Computed values

HISS run on baddeleyite-type hafnia, Se(O) center, on O bonded to 3 Hf at 2.08 Å on average, magnetization 1 μB per cell at charge +1 and 0 μB per cell at charge 0 (remark: it has rearranged away from the named sites; one charge is never the lowest (negative U); such values missed their lab check) finished: vertical emission energy for recombination of a conduction band electron with the defect in charge state +1 = 2.75 eV, vertical photoionisation energy for electron release from charge state 0 = 5.21 eV